At the r2SCAN level, Ir2NW3 in P4_132, No. 213 shows a W–N nearest-neighbor distance of 2.15 Å and a smallest iridium–iridium separation d_min of 2.59 Å.
According to r2SCAN, GaSn in Cmcm, No. 63 has a smallest gallium–gallium separation d_min of 2.77 Å and a Ga–Sn nearest-neighbor distance of 2.93 Å.
At the r2SCAN level, CoIn2La6Ru in Fm-3m, No. 225 shows a La–Co nearest-neighbor distance of 2.65 Å, a La–Ru nearest-neighbor distance of 2.72 Å and a La–In nearest-neighbor distance of 3.80 Å.
At the r²SCAN+rVV10 level, Cs6VAs4 in P63mc shows a V–As nearest-neighbor distance of 2.35 Å and a Cs–As nearest-neighbor distance of 3.56 Å.
At the r2SCAN level, CoIr2 in Immm, No. 71 shows a smallest iridium–iridium separation d_min of 2.61 Å and a Co–Ir nearest-neighbor distance of 2.64 Å.
At the r²SCAN+U level, B6Cu9O22Ti2 in P-1, No. 2 shows a B–O nearest-neighbor distance of 1.34 Å, a Ti–O nearest-neighbor distance of 1.84 Å and a Cu–O nearest-neighbor distance of 1.87 Å.
At the r2SCAN level, GaInSr3 in Cmcm, No. 63 shows a Sr–Ga nearest-neighbor distance of 3.38 Å and a Sr–In nearest-neighbor distance of 3.40 Å.
According to r²SCAN+rVV10, C10H12ClF6N4OPPtS in P-1, No. 2 has a C–H nearest-neighbor distance of 1.08 Å, a C–N nearest-neighbor distance of 1.32 Å, an O–S nearest-neighbor distance of 1.47 Å, a P–F nearest-neighbor distance of 1.60 Å, a Pt–N nearest-neighbor distance of 2.04 Å and a Pt–Cl nearest-neighbor distance of 2.30 Å.